Within r2SCAN+rVV10, Sc6Te2Se(101) surface (C2/m) is found to have an E_vac − EF of 3.10 eV.
The (112) surface of Nb2CuSi2 (Immm) was studied in r2SCAN, where its E_vac − EF equals 4.53 eV.
Within r2SCAN, the (110) surface of Zr2TcTl (Fm-3m) is found to have an E_vac − EF of 4.23 eV.
Within r2SCAN, Zr5BSb3(21-30) surface (P63/mcm) is found to have an E_vac − EF of 4.11 eV.
ScTi2N3(010) surface (Immm) was studied in r2SCAN, where its E_vac − EF equals 2.46 eV.
The (107) surface of Ti4Rh3 (I4/mmm) was studied in r2SCAN, where its E_vac − EF equals 4.33 eV.
Within r2SCAN+rVV10, the (0001) surface of Ta2Te3 (P63/mmc) is found to have an E_vac − EF of 4.63 eV.
Within r2SCAN, Sc4GeS2(130) surface (Cmcm) is found to have an E_vac − EF of 3.46 eV.
Within r2SCAN, BaAgTe2(112) surface (P4/nmm) is found to have an E_vac − EF of 3.32 eV.
La2Pd3Au4(100) surface (Fmmm) was studied in r2SCAN, where its E_vac − EF equals 3.90 eV.
Ni8Si2P(11-2) surface (C2/m) (spin-restricted) was studied in r2SCAN, where its E_vac − EF equals 4.89 eV.
Within r2SCAN+D4, 1T'-tantalum(IV) telluride(20-1) surface is found to have an E_vac − EF of 4.88 eV.
ZrNiIr(001) surface (Imma) (spin-restricted) was studied in r2SCAN, where its E_vac − EF equals 4.10 eV.
Within r2SCAN+rVV10, Ba2Ga3Ge(11-24) surface (P-6m2) is found to have an E_vac − EF of 3.13 eV.
Within PBEsol, HfNi4Pd(110) surface (F-43m) (spin-restricted) is found to have an E_vac − EF of 4.38 eV.
The (100) surface of zirconium monophosphide (ZrP) (Fm-3m) was studied in r2SCAN+rVV10, where its E_vac − EF equals 3.80 eV.